Calculations on one Kr atom in amorphous GeS2 (at one cell's bottleneck, in a ring of 12 Ge and 12 S atoms, centred 2.74 Å from the nearest atom of the undisturbed glass, closest contact Kr to S 3.21 Å) with r²SCAN on r²SCAN+rVV10 geometries (remark: not checked against measurements; a learned potential made the glass) yield an overall permeation barrier along the optimal minimum-energy path (MEP) through the glass, referenced to the isolated gas species of 0.57 eV and an overall diffusion barrier along the optimal minimum-energy path (MEP) through the glass, referenced to the lowest-energy site of 0.67 eV. With r²SCAN+rVV10, we obtain for one NO molecule in amorphous SiO2 containing one OH for every six silicon atoms (simulated as Si36O75H6) (at one cell's bottleneck, in a ring of 6 Si and 6 O atoms, centred 1.96 Å from the nearest atom of the undisturbed glass, closest contact N to O 2.40 Å) (remark: not checked against measurements; the glass is a bond-switching model; the search can miss sites where the gas takes an electron or reacts) an overall permeation barrier along the optimal minimum-energy path (MEP) through the glass, referenced to the isolated gas species of 0.99 eV, an overall diffusion barrier along the optimal minimum-energy path (MEP) through the glass, referenced to the lowest-energy site of 1.33 eV and a ZPE correction to the activation energy of permeation of 0.06 eV.